First-principles data

AgIr (P4/mmm)
functional: DFT (LDA)
remark: doubtful: it includes the strain energy of another functional's geometry
mixing enthalpy (reference states: Ir and Ag, both in space group Fm-3m): 574.6 meV/atom